Calculated properties

Compound	Symmetry	System	Theory	Remark	Result
Al(CH$_3$)$_2$BrCl dissociation into Al(CH$_3$)BrCl and CH$_3$ on the Al-terminated (110) surface of γ-TiAl	-	-	harmonic transition-state theory on r2SCAN+rVV10//rev-vdW-DF2	the same calculation in rev-vdW-DF2 missed its lab check on barriers; a lower path, on which other bonds change too, may exist; the slab's lower magnetic state isn't used	log10 of the forward rate constant in s⁻¹ (200 °C) 0.5; log10 of the forward rate constant in s⁻¹ (300 °C) 2.6; log10 of the forward rate constant in s⁻¹ (400 °C) 4.1; log10 of the backward rate constant in s⁻¹ (300 °C, per site at unit coverages) -0.1
CH$_3$CH$_2$CH$_2$CH$_3$ on the (10-11) surface of ruthenium	-	-	optB88-vdW//rev-vdW-DF2	the same calculation in rev-vdW-DF2 missed its lab check	adsorption energy (negative if bound) -0.66 eV; formation energy (against CH4(g) and H2(g)) 1.30 eV
Al$_2$O$_3$ on the As-terminated (001) face of In$_{0.5}$Ga$_{0.5}$As	-	O atom (bonded to 3 Al at 1.76 to 1.88 Å; 4.9 Å into the amorphous Al2O3 from the interface) in a stack	r2SCAN ΔSCF on HSE06 geometries	atoms' shifts narrowly missed their lab check; one small model of the interface; the alloy is an ordered stand-in	core-level O 1s binding-energy shift (relative to the mean line inside the amorphous Al2O3) -0.61 eV
wurtzite AlN	P6$_3$mc	V$_{\mathrm{Al}}$ center, charge -1, spin 1, about Cs symmetry, nucleus: Al with 4 N at 1.87 to 1.93 Å, 1.87 Å from the atom with the most spin, mean of 2 alike	DFT-HSE06	the isotropic part lacks core polarization	principal ²⁷Al hyperfine value (smallest in size) -12.8 MHz; principal ²⁷Al hyperfine value (middle in size) -14.2 MHz; principal ²⁷Al hyperfine value (largest in size) -14.4 MHz